First-principles data

crystal & symmetry & method & bulk modulus K [GPa] \\
\hline
CdV₂O₆ (cadmium metavanadate) & #225 & PET-MAD-S 1.6+D3(BJ) (machine-learned potential) & 222 \\
Ba₂ZrNbO₆ & #123 & SevenNet-l3i5 (machine-learned potential) & 153 \\